First-principles data

Formula	Case	Method	Remark	Log10 of the equilibrium fractional coverage by the intact molecule, ignoring reactions (250 °C)
methylated amorphous SiO2 (a model of SiOCH), with 2.8 Si-CH3 and 1.4 OH per nm², carrying the product of O-H* + Ru(cymene)(chd) → O-Ru(cymene)(chd·H)*	H2 adsorbed, at a gas pressure of 10 Pa, in a 1.45 nm² simulation cell	transition-state theory on rev-vdW-DF2//r²SCAN+rVV10	not checked against measurements; one patch of a glass that a learned potential made; the slab may have a lower form	-7.8
bare Ru(0001)	phenylphosphonic acid adsorbed, 1.01 nm² cell, gas at 10 Pa	transition-state theory on optB88-vdW//r²SCAN+rVV10	not checked against measurements	0.0
non-crystalline Si$_{3}$N$_{4}$ with 4.3 surface NH$_{2}$ and 4.3 surface NH per square nanometer	CF3COOH adsorbed, at a gas pressure of 10 Pa, in a 1.16 nm² simulation cell	transition-state theory on r²SCAN+rVV10	not checked against measurements; one patch of a glass that a learned potential made; the slab has a lower form	-4.5
clean tungsten (110) surface	tricarbonyl(trimethylenemethane)ruthenium adsorbed on a full inhibitor layer of aniline (bound by aniline → C6H6N* + ½ H2; 2.0 per nm²), at a gas pressure of 10 Pa, in a 1.48 nm² simulation cell	transition-state theory on r²SCAN+rVV10	not checked against measurements; the adsorbed molecule has taken so much charge that it has all but reacted; with estimated vibrations	0.0